formula; symmetry; theory; volume [Å³/atom]
Mg14ZnCrO16; Pmmm; r²SCAN+U; 9.4